DFT results

crystal; space group; theory; energy of formation [eV per atom]; measured
BiAsO4; #141; r²SCAN+rVV10; -1.5; BiAsO4 (phase not stated): formation enthalpy -795.21 kJ/mol (298.15 K)
Hf2TiNbTe2; #99; r²SCAN+rVV10; -0.5; -
Cs2CaCoO4; #31; r²SCAN+U; -1.8; -
EuPb3; #221; DFT-r2SCAN; -0.5; formation enthalpy -41.94 kcal/mol, or -0.4547 eV/atom (AuCu3 type, 298 K, DTA)